Simulation summary

When an atomically thin sheet of Ga3 In3 S3 Se1 Te2 is calculated with PET-OMAD-S (machine-learned potential) (remark: doubtful: the cell and its end members may not have kept one structure), the energy of mixing from InGaSSe and InGaSTe as such sheets is -3.055 meV/atom.